compound; symmetry; theory; formation energy [eV atom⁻¹]
monoclinic AgBi8Cu7O8Se2S6; Pm; r²SCAN+rVV10; -0.79